formula & symmetry & case & functional & mean distance to the nearest neighbour [Å] & distance between the film's outermost nuclei [Å] & shortest distance between two atoms [Å] \\
\hline
intermetallic ZnAl$_{3}$ & C2/m & (010) surface plane, 7.0 Å film & DFT (PBEsol) & 2.714 & 5.523 & 2.642 \\
lanthanum rhodium nickel silicide LaRhNiSi$_{2}$ & I-4m2 & (100) surface plane, 4.1 Å film & r2SCAN meta-GGA & 2.397 & 2.739 & 2.277 \\